Calculated properties

At the r²SCAN+D4 level, Bi4SiTe7 in P-3m1, no. 164 shows an atomic volume of 33.7 Å3/atom.

According to r²SCAN, AlMo4 in I4/m, no. 87 has an energy of hydrogen adsorption with the regularized-restored SCAN (r²SCAN) functional of -0.84 eV, a ΔE_OH* (r2SCAN) of -1.936 eV and a difference in adsorption energy (H minus OH) at the r2SCAN level of 1.10 eV.

At the HSE06 level, BaBi2O4 in C2/m, no. 12 shows a calculated min. direct gap of 3.92 eV and a calculated band-gap energy (incl. SOC) of 3.79 eV.

According to r²SCAN, a (10-11) slab of Al5W in P6_322, no. 182 has a surface energy of 1.62 J/m².

According to r²SCAN+rVV10, a (103) slab of BiGa in P4/nmm, no. 129 has a WF of 4.16 eV.

At the r²SCAN+rVV10 level, a (010) slab of Bi24OsS48Sb7 in P1, no. 1 shows a surface energy of 0.32 J/m².

At the r²SCAN+rVV10 level, Ag3CsDy2Te5 in Cmcm, no. 63 (remark: 4f moments left out) shows a net magnetization of 0.00 μB per atom.

At the r²SCAN+rVV10 level, a (10-12) slab of AgHoSSe in P3m1, no. 156 (remark: 4f levels left out) shows a semilocal EA of 3.30 eV and an ionisation potential from a semi-local functional of 5.53 eV.

At the r²SCAN+rVV10 level, a (100) slab of CuInTi2 in P4/mmm, no. 123 shows a surface energy of 1.86 J/m².

At the r²SCAN level, Ba6Ga7O16 in I-43d, no. 220 shows a mass density of 4.70 g cm⁻³, an E_compound − E_competing phases of 61 meV per atom, an atomization energy per atom of 5.14 eV atom⁻¹ and a N(E_F) of 0.08 per eV per atom.

At the PBE0 level, Ba8MnO32Sr23 in Pmmm, no. 47 (remark: the magnetic order is undecided) shows a highest magnetic moment on any atom of 4.14 Bohr magnetons and a saturation magnetic polarisation J_s of 0.05 T.

At the r²SCAN level, a (10-1) slab of Ga7NiO28Si8 in P1, no. 1 (remark: may be polar) shows a surface energy of 0.99 J/m².

According to HSE06 with spin-orbit coupling where it matters, at 300 K, ordered Ge0.0625Si0.9375 in P1, no. 1 has a HSE06 density-of-states hole mass m_dh of 0.76 m0.

According to r²SCAN, Cu3KO4 in Cmmm, no. 65 has a formation energy from the elements of -0.90 eV atom⁻¹.

At the r²SCAN level, Ba12Ru3MoO28 in P1 (remark: the magnetic order is undecided) shows a highest magnetic moment on any atom of 0.83 Bohr magnetons, a saturation magnetic polarisation J_s of 0.03 T and an energy of the lowest non-ferromagnetic order relative to the ferromagnetic state of 2 meV per magnetic atom.

At the r²SCAN+rVV10 level, a (100) slab of Ga2InN3 in Cmc2_1, no. 36 shows a surface energy of 1.97 J/m².